Task: estimate the rigid-ion Morse (force field) result for Mg2Zr3TiO10 (Cm).
Answer: mean atomic volume 13.3 Å³/atom

Task: estimate the LDA result for KZrF5 (Immm) (remark: doubtful).
Answer: electron effective mass m* 2.67 m_e